Calculated properties

In the lab, SiC (4H, P63mc) shows a defect level below the conduction band of 1.45 eV (for W, deep donor (+/0), approximate optical photoionization threshold, photo-induced absorption threshold). At the DD-RSH-CAM level, C-site W in 3C-silicon carbide (remark: spin-orbit coupling matters here, and is left out; less sure for a partly filled d or f shell) shows a (2+/1+) thermodynamic transition level above the valence band edge of 1.50 eV, a (2+/1+) thermodynamic transition level below the conduction band edge of 0.95 eV, a (1+/0) thermodynamic transition level above the valence band edge of 2.00 eV and a (1+/0) thermodynamic transition level below the conduction band edge of 0.45 eV.
At the DD-r2SCAN level, Sb at a substitutional site adjacent to interstitial Cl in silicon-I (net spin moment: 1 μB for charge +1, 0 μB for charge 0, metastable defect configuration for charge 0) (remark: one charge is never the lowest (negative U); the pair isn't bound at some charges) shows a (1+/0) thermodynamic transition level above the valence band edge of 0.79 eV and a (1+/0) thermodynamic transition level below the conduction band edge of 0.36 eV.
According to r²SCAN, N on P's site next to a vacancy of In in zinc-blende InP [F-43m] (in its lowest form at each charge) has a (2-/3-) thermodynamic transition level above the valence band edge of 0.66 eV, a pressure coefficient of ε(-2/-3) − EV of -18 meV/GPa and a ∂(E_CBM − ε(-2/-3))/∂P of 103 meV/GPa.
According to DD-r2SCAN, a Ga vacancy adjacent to a P vacancy in zinc blende gallium phosphide [F4̄3m, cubic] (lowest-energy configuration for each charge state) (remark: not checked against measurements) has a (0/2-) thermodynamic transition level above the valence band edge of 0.97 eV, a pressure coefficient of ε(0/-2) − EV of -69 meV/GPa and a ∂(E_CBM − ε(0/-2))/∂P of 51 meV/GPa.
At the dielectric-dependent range-separated hybrid r2SCAN level, Br adsorbed on free-standing single-layer 2H-WSe₂ (remark: a charge is only barely stable; such values missed their lab check) shows a (1+/0) thermodynamic transition level above the valence band edge of 0.04 eV, a (1+/0) thermodynamic transition level below the conduction band edge of 2.54 eV and a (+1/0) charge transition level relative to the vacuum level of -5.73 eV.
According to DD-r2SCAN, interstitial H adjacent to interstitial N in monoclinic hafnium oxide (net spin moment: 1 μB for charge +1, 0 μB for charge 0, metastable defect configuration for charge +1) (remark: one charge is never the lowest (negative U)) has a (1+/0) thermodynamic transition level above the valence band edge of 1.84 eV and a (1+/0) thermodynamic transition level below the conduction band edge of 4.74 eV.
At the HISS level, C on N's site in beta-Si3N4 [P63/m] (on the N site with 3 Si neighbours at a mean 1.73 Å, net spin 0 μB at charge +1 and 1 μB at charge 0) (remark: this method missed its lab check) shows a (1+/0) thermodynamic transition level above the valence band edge of 1.41 eV and a (1+/0) thermodynamic transition level below the conduction band edge of 5.22 eV.
At the G0W0@r2SCAN + r2SCAN+rVV10 relaxation energies level, Te-site Sn in alpha-molybdenum ditelluride (remark: not converged with the cell's size; not checked against measurements) shows a (0/1-) thermodynamic transition level above the valence band edge of 0.60 eV.
According to r2SCAN+rVV10+SOC, Ti on Mo's site beside a vacancy of S in free-standing monolayer 2H-MoS2 (remark: such values missed their lab check) has a (1+/0) thermodynamic transition level above the valence band edge of -0.21 eV, a (1+/0) thermodynamic transition level below the conduction band edge of 1.94 eV, a (+1/0) charge transition level relative to the vacuum level of -6.34 eV, a (0/1-) thermodynamic transition level above the valence band edge of 0.81 eV, a (0/1-) thermodynamic transition level below the conduction band edge of 0.92 eV and a (0/-1) charge transition level relative to the vacuum level of -5.32 eV.
According to dielectric-dependent range-separated hybrid r2SCAN, substitutional defect Ge_Ga in an unsupported GaSe sheet one monolayer thick (remark: such values missed their lab check) has a (1+/0) thermodynamic transition level above the valence band edge of 2.25 eV, a (1+/0) thermodynamic transition level below the conduction band edge of 1.49 eV, a (+1/0) charge transition level relative to the vacuum level of -4.54 eV, a (0/1-) thermodynamic transition level above the valence band edge of 2.70 eV, a (0/1-) thermodynamic transition level below the conduction band edge of 1.03 eV and a (0/-1) charge transition level relative to the vacuum level of -4.09 eV.
According to r2SCAN with HSE06 band edges, O-site Cl in disilicon dinitride oxide [Cmc2₁, orthorhombic] (remark: the carriers may be the host's own; the host's gap may be too narrow; the carriers probably lie mostly on the host's atoms; this method missed its lab check) has a (1+/1-) thermodynamic transition level above the valence band edge of 4.06 eV and a (1+/1-) thermodynamic transition level below the conduction band edge of 2.55 eV.
At the r²SCAN level, Hf-site Co in HZO [Pc, monoclinic] (net spin moment: 4 μB for charge +1, 5 μB for charge 0, metastable defect configuration for charge +1) (remark: the same atoms are lower as another defect; may be a broken-symmetry spin state; a lower electronic state was found; the spin is unsure; the host itself traps this carrier about as well; this method missed its lab check) shows a (1+/0) thermodynamic transition level above the valence band edge of 0.22 eV and a (1+/0) thermodynamic transition level below the conduction band edge of 4.25 eV.
At the r2SCAN+rVV10+SOC level, substitutional defect Cu_Ga in an unsupported GaS sheet one monolayer thick (remark: such values missed their lab check) shows a (0/1-) thermodynamic transition level above the valence band edge of 1.44 eV, a (0/1-) thermodynamic transition level below the conduction band edge of 1.36 eV, a (0/-1) charge transition level relative to the vacuum level of -5.05 eV, a (1-/2-) thermodynamic transition level above the valence band edge of 2.64 eV, a (1-/2-) thermodynamic transition level below the conduction band edge of 0.16 eV and a (-1/-2) charge transition level relative to the vacuum level of -3.85 eV.
At the r²SCAN level, B-site Fe in boron nitride [F4̄3m, cubic] (lowest-energy configuration for each charge state) (remark: not checked against measurements) shows a (0/1-) thermodynamic transition level above the valence band edge of 2.83 eV, a pressure coefficient of ε(0/-1) − EV of 3 meV/GPa and a ∂(E_CBM − ε(0/-1))/∂P of 1 meV/GPa.
According to dielectric-dependent range-separated hybrid r2SCAN, In adatom on freestanding monolayer 1T-SnS₂ (remark: depends on the cell's size; such values missed their lab check) has a (0/1-) thermodynamic transition level above the valence band edge of 3.28 eV, a (0/1-) thermodynamic transition level below the conduction band edge of 0.30 eV and a (0/-1) charge transition level relative to the vacuum level of -4.74 eV.
At the r2SCAN+rVV10+SOC level, Cl on N's site in free-standing monolayer ZrNCl (β) (remark: depends on the cell's size; a carrier spreads over the cell; such values missed their lab check) shows a (2+/1+) thermodynamic transition level above the valence band edge of 1.27 eV, a (2+/1+) thermodynamic transition level below the conduction band edge of 0.92 eV and a (+2/+1) charge transition level relative to the vacuum level of -5.67 eV.
According to DD-r2SCAN, As on Si's site next to interstitial H in α-quartz SiO2 [P3221] (net spin 1 μB at charge -1 and 0 μB at charge -2, in a metastable form at charge -1) (remark: one charge is never the lowest (negative U); the pair isn't bound at some charges) has a (1-/2-) thermodynamic transition level above the valence band edge of 8.28 eV and a (1-/2-) thermodynamic transition level below the conduction band edge of 2.30 eV.
At the HISS level, Al-site Ga in α-alumina [R3̄c, rhombohedral] (total magnetic moment 0 μB for q = 0 and 1 μB for q = -1) (remark: one charge is never the lowest (negative U); this method missed its lab check) shows a (0/1-) thermodynamic transition level above the valence band edge of 8.66 eV and a (0/1-) thermodynamic transition level below the conduction band edge of 0.78 eV.
At the HISS level, Zr-site Hg in monoclinic zirconia [P2₁/c, monoclinic] (net spin moment: 1 μB for charge +1, 0 μB for charge 0, metastable defect configuration for charge +1) (remark: this method missed its lab check) shows a (1+/0) thermodynamic transition level above the valence band edge of 1.34 eV and a (1+/0) thermodynamic transition level below the conduction band edge of 4.80 eV.
At the DD-r2SCAN level, a vacancy of As next to a vacancy of Ga in zinc-blende GaAs [F-43m] (in its lowest form at each charge) shows a (0/2-) thermodynamic transition level above the valence band edge of 0.69 eV, a pressure coefficient of ε(0/-2) − EV of -77 meV/GPa and a ∂(E_CBM − ε(0/-2))/∂P of 191 meV/GPa.
At the dielectric-dependent range-separated hybrid r2SCAN level, an adatom of Ag on free-standing monolayer phosphorene (remark: such values missed their lab check) shows a (1+/0) thermodynamic transition level above the valence band edge of 1.15 eV, a (1+/0) thermodynamic transition level below the conduction band edge of 1.00 eV and a (+1/0) charge transition level relative to the vacuum level of -4.61 eV.
At the HSE06 level, O-site N adjacent to O-site N in IGZO [P2/m, monoclinic] (cations ordered, energetically most favourable configuration at each charge) (remark: the spin is unsure; its two charges lie on unlike sites or axes; not checked against measurements) shows a (2+/1+) thermodynamic transition level above the valence band edge of 2.06 eV, a pressure coefficient of ε(+2/+1) − EV of -54 meV/GPa and a ∂(E_CBM − ε(+2/+1))/∂P of 77 meV/GPa.
According to HSE06, interstitial Zn in tetragonal magnesium fluoride (remark: a lower state may be missing; the guest may have taken a host atom's site; the host's gap may be too narrow; this method missed its lab check) has a (2+/0) thermodynamic transition level above the valence band edge of 6.65 eV and a (2+/0) thermodynamic transition level below the conduction band edge of 2.82 eV.
At the HSE06 level, interstitial Si in gamma-InSe [R3m] (remark: a lower state may be missing; this method missed its lab check) shows a (2+/0) thermodynamic transition level above the valence band edge of 0.74 eV and a (2+/0) thermodynamic transition level below the conduction band edge of 0.41 eV.